Calculated properties

r²SCAN+rVV10 run on B4 magnesium selenide, (11-20) facet finished: surface energy = 0.6 J m-2
r²SCAN+rVV10 run on GaMgAgSe3 in Cm, monoclinic, (1 1 2) facet finished: surface energy = 0.5 J m-2
r2SCAN run on α-germanium monosulfide, (1 0 0) facet finished: surface energy = 0.1 J m-2
r2SCAN run on V2Cr2Tl3KCl10F2 in P1, triclinic, (1 0 -1) facet (remark: perhaps lowered by a distortion) finished: surface energy = 0.4 J m-2
r2SCAN run on Hf2Ga2N in P63/mmc, (0001) surface finished: surface energy = 1.3 J m-2
r2SCAN run on WZrGe4 in P6422, hexagonal, (11-20) facet finished: surface energy = 1.4 J m-2
r2SCAN run on MoTa6PdLa8O32 in P1, triclinic, (0 1 1) facet (remark: may be polar) finished: surface energy = 1.2 J m-2
r²SCAN+rVV10 run on Cs3SbSe3 in P213, (310) surface (remark: perhaps lowered by a distortion) finished: surface energy = 0.3 J m-2
r²SCAN+rVV10 run on Y2Ca2O5 in P63mc, hexagonal, (10-11) facet (remark: perhaps lowered by a distortion) finished: surface energy = 1.7 J m-2
r2SCAN run on KPt5 in P6/mmm, (10-10) surface finished: surface energy = 1.2 J m-2
r2SCAN run on TiCrO5 in Cc, monoclinic, (2 2 -1) facet, no spin finished: surface energy = 0.5 J m-2
r²SCAN+rVV10 run on AgSbTe2 in P4/mmm, (201) surface finished: surface energy = 0.4 J m-2
r2SCAN run on Re3WZr2 in R-3, rhombohedral, (10-14) facet finished: surface energy = 3.1 J m-2
r2SCAN run on CdLiTeBr in Pmn21, orthorhombic, (1 0 0) facet finished: surface energy = 0.2 J m-2
r²SCAN+rVV10 run on P4O6 in P21/m, (11-2) surface finished: surface energy = 0.1 J m-2
r2SCAN run on AgBaP in P63/mmc, hexagonal, (10-13) facet finished: surface energy = 0.7 J m-2
r2SCAN run on Ca9Si4O16(O2) in P21/c, (100) surface (remark: may be polar) finished: surface energy = 0.9 J m-2
r²SCAN+rVV10 run on ZnIn2SnN4 in I-42m, (110) surface finished: surface energy = 1.8 J m-2
r2SCAN run on purple plague (AuAl2), (3 3 1) facet finished: surface energy = 1.3 J m-2
r2SCAN run on CdCaSi2P4 in Pc, monoclinic, (2 1 0) facet finished: surface energy = 0.7 J m-2
r2SCAN run on Sc15VFeRu8Pt7 in R3m, (10-11) surface finished: surface energy = 1.9 J m-2
r2SCAN run on HfTiGa4 in I-4m2, (001) surface finished: surface energy = 1.4 J m-2
r²SCAN+rVV10 run on B4AsP3 in P-43m, cubic, (1 1 0) facet finished: surface energy = 2.1 J m-2
r2SCAN run on Ir5MnY2B2 in P4/mbm, tetragonal, (1 1 1) facet finished: surface energy = 2.1 J m-2
r2SCAN run on BaPb26Se27 in Fm-3m, (110) surface finished: surface energy = 0.3 J m-2
r2SCAN run on Li4MgCd2ZnTe4Br4 in Pmc21, (100) surface finished: surface energy = 0.2 J m-2
r²SCAN+rVV10 run on CdTl3Cl5 in C2/m, monoclinic, (1 1 0) facet (remark: perhaps lowered by a distortion) finished: surface energy = 0.3 J m-2
r2SCAN run on Ba8Hf3Ta4O24 in Cmmm, (201) surface (remark: perhaps lowered by a distortion) finished: surface energy = 1.3 J m-2
r2SCAN run on InNi2Nd2 in P4/mbm, tetragonal, (2 0 1) facet, no spin finished: surface energy = 1.0 J m-2
r²SCAN+rVV10 run on Bi2Ca6S3 in C2/m, monoclinic, (0 2 1) facet finished: surface energy = 0.6 J m-2
r2SCAN run on V2Cr2K3F13 in I4/mmm, tetragonal, (0 0 1) facet finished: surface energy = 0.2 J m-2
r2SCAN run on Mo2Zr3Si3C in P63/mcm, hexagonal, (11-20) facet finished: surface energy = 2.2 J m-2